First-principles data

| compound | symmetry | method | remark | effective mass of electrons [m_e] |
|---|---|---|---|---|
| Ac<sub>4</sub>N<sub>2</sub>SeO<sub>2</sub> | C2/m | TM | - | 0.46 |
| YInN<sub>2</sub> | I-42d | DFT-LDA | - | 0.37 |
| ordered ZnS<sub>0.25</sub>Se<sub>0.5</sub>Te<sub>0.25</sub> | Pmm2 | DFT (r2SCAN) | - | 0.14 |
| ordered Mg<sub>0.5</sub>Cd<sub>0.5</sub>O | R3m | r²SCAN+D3(BJ) | - | 0.25 |
| wolframite-type magnesium molybdate | P2/c | SCAN+rVV10 | - | 1.77 |
| Na<sub>2</sub>SrGeCl<sub>6</sub> | R3 | BLYP | doubtful | 1.83 |
| Li<sub>2</sub>TeSeO<sub>6</sub>F<sub>2</sub> | Cm | r²SCAN+D4 | - | 0.87 |
| Mg<sub>3</sub>Te<sub>2</sub>S | Cm | r²SCAN+D3(BJ) | - | 0.27 |
| MgGe<sub>2</sub>O<sub>5</sub> | Cmcm | DFT (r2SCAN) | - | 0.32 |
| PbZnSSe | P3m1 | GLLB-SC | - | 0.21 |
| Ba2AgAs | Fm-3m | hybrid DFT (HSE06) | - | 0.14 |
| Li2LaInO4 | I-42m | hybrid DFT (HSE06) | - | 0.51 |
| InGaS2 | Pmn21 | DFT (PBEsol) | - | 0.27 |
| ZnAlPS | R3m | DFT (r2SCAN) | - | 0.37 |
| ordered CdSiAs<sub>0.5</sub>P<sub>1.5</sub> | C2 | mTASK | - | 0.35 |
| Li6AsSb | P-6m2 | DFT (PBEsol) | - | 0.28 |
| ordered Mg<sub>0.5</sub>Cd<sub>0.5</sub>SiAs<sub>2</sub> | I-4 | DFT (PBEsol) | - | 0.12 |
| K2NaLuF6 | I4/m | DFT (r2SCAN) | - | 0.55 |
| BaYNO | P4/mmm | DFT (r2SCAN) | - | 0.30 |
| Tl2HSBr | P4mm | r²SCAN+SOC | - | 0.39 |
| ordered K<sub>2</sub>S<sub>0.5</sub>Se<sub>0.5</sub> | R-3m | DFT (r2SCAN) | - | 0.36 |
| ordered TiPtGe<sub>0.25</sub>Si<sub>0.75</sub> | I-42m | DFT (r2SCAN) | doubtful | 0.56 |
| CuAgHgI4 | I-4 | rVV10 | - | 0.14 |
| strontium aluminate | Ama2 | r²SCAN+rVV10 | - | 0.45 |
| ordered Mg<sub>0.5</sub>Cd<sub>0.5</sub>GeP<sub>1.5</sub>As<sub>0.5</sub> | P1 | DFT (r2SCAN) | - | 0.15 |
| InGa3PSbAs2 | Pmm2 | DFT (r2SCAN) | - | 0.05 |
| ordered GeSe<sub>0.5</sub>Te<sub>0.5</sub> | R3m | rVV10 | - | 0.23 |
| Al3P2As | Cm | hybrid DFT (HSE06) | doubtful | 0.31 |
| MgVI4 | R-3m | rVV10 | doubtful | 1.62 |
| MgGa<sub>2</sub>SnN<sub>4</sub> | I-42m | WC | - | 0.13 |
| Mg2Zn5S7 | R3m | DFT (PBEsol) | - | 0.18 |
| Ac<sub>4</sub>N<sub>2</sub>O<sub>3</sub> | C2/m | TASK | - | 0.90 |